Calculated properties

HISS run on Au3Ag6In2, (001)-oriented slab, ca. 10 Å thick, in the ordered crystal's own setting finished: workfunction = 4.17 eV
PET-OMAD-S (machine-learned potential) run on HfNbSn(001) (space group I4/mmm), film 15.2 angstroms in thickness finished: surface energy σ = 1.03 J/m2
MACE-MPA-0 (machine-learned potential) run on CdZn6S7 (space group C2), neutral S vacancy (site 1 of 4), 28-atom cell, from the pure elements finished: formation energy = 3.27 eV
r2SCAN+rVV10 run on RaSb2O6 (space group P-31m), Sn substituting for Sb, 1 in 12 finished: total spin moment ms of the cell = 1 μ_B, highest spin moment of any atom = 0.118 μ_B
GAM run on Fr2ZnF4 (space group I4/mmm), oxygen on the fluorine site (next to 1 Zn), 1/20 substitution finished: total spin moment ms of the cell = 1 μ_B, highest spin moment of any atom = 0.753 μ_B
HISS run on Ta5Nb3C4 (space group Cm), neutral vacant niobium site (site 1 of 3), supercell size: 36 atoms finished: density of electronic states g(E) within roughly 0.4 eV on either side of the Fermi level = 0.237 states/eV per atom
PET-MAD-S 1.6 (machine-learned potential) run on AgZnBi (space group C2/m), neutral silver antisite on the bismuth site, relative to the pure elements, supercell of 24 atoms finished: formation energy = 0.39 eV
r2SCAN run on SrRu2Ge2(100) (space group I4/mmm), film 6.4 angstroms in thickness finished: surface energy σ = 1.72 J/m2
rVV10 run on HfTiV2Se8 (space group C2/m), two-dimensional crystal, N = 2 layers finished: net magnetization = 0.19 μ_B/atom
MS-B86bl run on NbCuTe2 (space group P2_1/m) finished: density of electronic states g(E) within roughly 0.2 eV on either side of the Fermi level = 0.327 states/eV per atom
r2SCAN run on Y2GaSi2 (space group P4/mbm), zinc on the gallium site, 1/6 substitution finished: lattice parameter a = 6.941 Å, unit-cell edge length c = 4.246 Å, average distance from the dopant site to its 4 nearest neighbors = 2.723 Å, relative change in volume per atom = -0.562 %
PBEsol run on Bi3AsSe3O4 (space group Amm2) finished: mean atomic volume = 18.8 A^3/atom